Simulation summary

Formula & Symmetry & Case & Theory & Remark & Result \\
\hline
Ir(111) (clean surface) & - & intact adsorbed Co(CO)3(NO), surface coverage 0.98 nm⁻² & r2SCAN on r2SCAN+rVV10 geometries & at best metastable, as a reacted form is lower & work function of the adsorbate-covered surface 5.59 eV \\
Si$_{28}$B$_{6}$P$_{4}$O$_{75}$ model of BPSG with three B and two P for every 14 Si & - & reaction B-O + HBr → B-Br + H-O of one molecule with one B-O bond, at a single typical bond 1.35 Å long, where the attacked boron has 3 B–O bonds and the leaving oxygen has 1 O–B and 1 O–Si bonds 142° apart & r2SCAN+rVV10 & this method missed its lab check on reaction energies; the glass is a bond-switching model & G(products) − G(reactants) at 25 °C with each gas at 1 bar 1.39 eV; G(products) − G(reactants) at 400 °C with each gas at 1 bar 1.98 eV; G(products) − G(reactants) at 900 °C with each gas at 1 bar 2.72 eV \\
amorphous In-Zn oxide (In:Zn = 1:5) & - & O atom (neighbours Zn at 1.89 Å (which has 3 O), Zn at 1.97 Å (4 O), Zn at 2.01 Å (4 O), In at 2.23 Å (4 O); 3.37 Å from the defect) at an O vacancy holding one H (charge 0; as H on metal; the missing O was bonded to 3 In; nearest metals In at 2.1 Å, In at 2.2 Å, In at 2.8 Å, In at 3.5 Å and Zn at 3.6 Å) & LAK on r2SCAN geometries & not checked against measurements; a learned potential made the glass; it may ionize in a larger cell; this form is never the stable one in HSE06 & isotropic component of the ¹⁷O hyperfine tensor -77.0 MHz; oxygen-17 principal hyperfine parameter A of smallest magnitude -66.0 MHz; ¹⁷O hyperfine coupling A$_{yy}$ (intermediate-magnitude principal value) -66.0 MHz; largest-magnitude principal value of the ¹⁷O hyperfine tensor -98.0 MHz \\
reaction HCHO* → HCO* + H* on Ru(0001) precovered with 1.3 COD per nm² & - & 1.59 nm² cell, cod: 1,5-cyclooctadiene & RPBE//rev-vdW-DF2 & the clean surface's cell may differ in width & transition-state destabilization relative to the clean surface, both energies referenced to the gas (positive = less stable) 0.08 eV \\
SiCl3 adsorbed on Ni-terminated δ-Ni2Si(100) (axes b < a < c) precovered with 2.9 PF3 per nm² & - & 1.05 nm² cell & rev-vdW-DF2 & - & shortest interfacial Cl–Ni bond, adsorbate Cl to surface Ni 2.31 Å; shortest interfacial Si–Ni bond, adsorbate Si to surface Ni 2.18 Å; maximum Cl–Si bond distance in the adsorbate 2.19 Å \\
alpha-cristobalite SiO$_{2}$ (101) surface carrying 4.9 × 10¹⁴ single silanols/cm² & - & band of the Si-O stretch of O bonded to Hf and Si (mixed with the Hf-O stretch of O bonded to Hf and Si; one mode per cell) at the reacting site before the step O-HfCl3* + H2Se → O-HfCl2(SeH)* + HCl (earlier: HfCl4 binds at O-H and loses Cl as HCl), lateral cell size 1.6 nm² & PBEsol & not checked against measurements; rough, from few k-points & in-plane IR intensity per cell (x + y) 240 km/mol \\
third activated complex of the reaction in which H$_{3}$PO$_{4}$ splits the silicon–nitrogen bond of SiF$_{3}$-NHCH$_{3}$ (a cluster mimicking SiCN) in aqueous solution & - & 3 further explicit waters, etchant at 1 mol/L, associative path; at this point: Si-O forms & B3LYP-D4/C-PCM & - & Si–N_LG distance (LG: leaving group) 1.927 Å; imaginary frequency (absolute value) 84 1/cm; bond-forming Si–O distance 2.998 Å; ∠(forming bond, bond to LG) 91 ° \\
beta-Ga$_{2}$O$_{3}$ & C2/m & carbon dopant on an oxygen site paired with a vacancy on the oxygen sublattice, at O sites with 3 Ga neighbors (average 1.91 Å) and 4 Ga neighbors (average 2.01 Å), spin moment 0 μB in the 0 charge state and 1 μB in the -1 charge state & HISS & one charge is never the lowest (negative U); one vibration describes it poorly; from an extrapolated curve; such barriers missed their lab check, and real ones can be far lower & ΔE$_{b}$ for e⁻ capture (Marcus), initial charge state 0 0.24 eV \\
CO on CO-covered Al/Co-terminated CoAl(110) (6.6 CO per nm² precoverage) & - & simulation cell of 0.91 nm² in the surface plane & optB88-vdW//rev-vdW-DF2 & the same calculation in rev-vdW-DF2 missed its lab check on clean surfaces & ΔE$_{ads}$ (negative for stable adsorption) -1.66 eV; ΔE$_{ads}$ relative to the clean surface (positive = weaker adsorption) 0.57 eV \\
isolated Co adatom on Cu(111) whose top layer contains Mn at a fraction of 1/4 & - & - & PBEsol & the added element's arrangement is assumed & distance to the closest Cu atom at the transition state for the easiest surface hop 2.29 Å; adatom z coordinate at the saddle point of the easiest hop, with the clean surface's topmost atom at z = 0 1.59 Å; Bader charge at the transition state of the lowest-barrier hop 0.09 e; Hirshfeld spin moment (absolute value) of the diffusing adatom at the top of the lowest hopping barrier 1.99 μ_B \\
β-Si3N4(0001) with 6.0 NH2 and 6.0 NH per nm² & - & etch step (*N)2SnF2 + HCl(g) → (*N)SnClF2 + *NH (HCl breaking the Sn-N back bond; once the site has reacted with 1 HF; Sn in place of the reacting Si atom; the site also has a dative bond to *NH2), 1.50 nm² cell & RPBE//r2SCAN+rVV10 & not checked against measurements; a proton is already shared or passed in the adsorbed state & reactant adsorption energy (negative if bound) -0.50 eV \\
amorphous Ga-Zn mixed oxide with a molar Ga-to-Zn ratio of 1:5 & - & O atom (bonded to 2 Ga and 2 Zn; to 2 Ga and 1 Zn without the defect; 3.68 Å from the defect) at an O vacancy holding one H (charge -1; as H on metal; the missing O was bonded to 1 Ga and 3 Zn; nearest metals Ga at 1.6 Å, Zn at 1.8 Å, Zn at 2.1 Å, Zn at 2.7 Å and Ga at 3.2 Å) & HSE06 on r2SCAN geometries & such values missed their lab check; a learned potential made the glass; metals trap two of the electrons, and in HSE06 such forms are almost never as stable as charge +1 & oxygen-17 quadrupolar coupling C_Q -4.04 MHz \\
monoclinic HfO$_{2}$ & P2$_{1}$/c & carbon dopant on an oxygen site paired with a lithium interstitial, q = 0, S = 1/2, 4-fold coordinated O site with a mean Hf–O distance of 2.20 Å, approximate C1 symmetry & r2SCAN on HSE06 geometries & - & total spin population on the C atoms 0.69 electrons; total spin population on the Hf atoms 0.11 electrons; total spin population on the Li atoms 0.00 electrons; total spin population on the O atoms 0.20 electrons \\
a parallel bilayer of MoSi2N4 in AbBcBbA BcCaCcB stacking & - & under a vertical pressure of 1 GPa, sites lettered from the bottom, anions in capitals & rev-vdW-DF2 & not checked against measurements & absolute VBM position (referenced to the vacuum above) -5.374 eV; CBM vs. vacuum (top surface) -3.822 eV \\
Ag(C$_{2}$H$_{3}$N$_{3}$)(H$_{2}$O)$_{2}$+ + C$_{2}$H$_{3}$N$_{3}$ = Ag(C$_{2}$H$_{3}$N$_{3}$)$_{2}$+ + 2 H$_{2}$O (in water) & - & ligand, in any protonation state: 1,2,4-triazole & PBE0-D3(BJ)/SMD//B3LYP-D4 with 12 explicit outer waters & the same calculation in ωB97M-V/SMD missed its lab check; the method's mean absolute error on like measurements is 3.3 log units & log10 of the stability constant at 25 °C 6.3 \\
the gas-phase protolysis Ta(CH3O)Br4 + CH3OH → Ta(CH3O)2Br3 + HBr & - & - & ωB97M-V//ωB97X-D3(BJ) & this method missed its lab check on transition metals' reaction enthalpies & molar reaction enthalpy Δ$_{r}$H at T = 298 K -37.1 kJ/mol; reaction Gibbs energy Δ$_{r}$G at 100 °C and 1 bar -27.3 kJ/mol; reaction Gibbs energy Δ$_{r}$G at 200 °C and 1 bar -24.6 kJ/mol; reaction Gibbs energy Δ$_{r}$G at 300 °C and 1 bar -22.0 kJ/mol; reaction Gibbs energy Δ$_{r}$G at 400 °C and 1 bar -19.5 kJ/mol \\
aqueous cleavage of the Si-O bond of Si(OH)-O at a bridgehead of the cage Si(OSiH2O)3SiH (a cluster model of SiO2) by water (helped by H3PO4) & - & 3 extra explicit H2O, [etchant] = 1 M, associative pathway & ωB97M-V/SMD//B3LYP-D4 & this method missed its lab check & activation free energy at 25 °C (largest rise from the reactants or any earlier minimum) 88.2 kJ/mol; base-10 logarithm of the per-bond Eyring rate in s⁻¹ at 25 °C and an etchant concentration of 1 mol L⁻¹ -2.7; per-bond log_10(k$_{TST}$/L mol⁻¹ s⁻¹) at 25 °C in the dilute limit -2.7 \\
gas-phase dissociative electron attachment e⁻ + Y(NEtMe)2(OH) → Y(NEtMe)2 + OH⁻ & - & - & ωB97M-V//ωB97X-D3(BJ) & not checked against measurements & thermodynamic energy threshold E$_{thr}$ at 0 K 3.78 eV \\
TiN & Fm-3m & (113) facet, unreconstructed, vicinal to Ti-terminated (111), lowest-energy step-edge termination (PBEsol, midway chemical potentials), least-coordinated atom N with 3 neighbours, 1.3 excess N atoms per period relative to bulk and terraces & r2SCAN+rVV10 on rescaled PBEsol geometries & not checked against measurements & E$_{surf}$ (chemical potentials midway between the pure elements' limits) 2.65 J m⁻² \\
HfZrO4 & P-1 & Sr on Zr's site, an ordered alloy & r2SCAN with HSE06 band edges & a further charge may be stable & q$_{max}$ (stable charge states) 0.00 e; lowest stable net charge -2 e \\
a single Sn adatom on Mo(211) & - & - & RPBE & the same calculation in r2SCAN+rVV10 missed its lab check on barriers & minimum activation energy for surface diffusion by hopping 0.326 eV; second-lowest directional hopping barrier for surface diffusion 1.415 eV; activation energy for adatom exchange with a surface atom 1.548 eV \\
hydroxylated (0001) slab of wurtzite ZnO (bridging OH: 5.6 nm⁻²) & - & O atom (in C5H14NOSn; bonded to H and Sn, and to Zn of the surface; donating an H bond to O) of the adsorbed product of the step O-Sn(iPr)(NMe2)2* + H2O → O-Sn(iPr)(NMe2)(OH)* + HNMe2 (earlier: Sn(iPr)(NMe2)3 binds at O-H and loses NMe2 as HNMe2), surface coverage 0.92 nm⁻² & PBEsol ΔSCF on r2SCAN+rVV10 geometries & its lab check passed, but had no case like this; the slab has an unscreened polarization field; the slab's own field lowers the top's lines by roughly 0.2 eV against the substrate's; the product may have lower forms & O 1s core ionization energy (relative to the vacuum level of the surface with no adsorbate, calibrated using one experimental peak) 534.53 eV; XPS chemical shift of O 1s from the substrate component 1.01 eV \\
Ar atom at the Cu/Ta$_{2}$N coincidence interface with Cu(111) parallel to Ta-terminated trigonal Ta$_{2}$N(0001) & - & interfacial solute density of one atom per 0.72 nm², 13:9 surface cells in coincidence at 13.9°, Ta$_{2}$N side strained by -1.2% and -1.2% & r2SCAN & not checked against measurements; an idealized interface, with no sites tried inside the Ta2N; the conductor would break within itself first & solute free-surface segregation energy, Ta$_{2}$N fracture surface vs bulk Cu substitutional site (negative if favourable) -6.03 eV \\
hydroxylated alpha-phase Al$_{2}$O$_{3}$ (0001) with 15.3 × 10¹⁴ bridging OH groups per cm² & - & Ru atom (in a molecule with no bond to the surface; bonded to 7 C) of intact adsorbed tricarbonyl(1,3-cyclohexadiene)ruthenium, surface coverage 0.73 nm⁻² & PBEsol ΔSCF on r2SCAN+rVV10 geometries & not checked against measurements; less sure for a transition metal in a compound & core-level Ru 3d5/2 binding-energy shift (relative to Ru bonded to 7 C in gaseous Ru(chd)(CO)3) -0.88 eV \\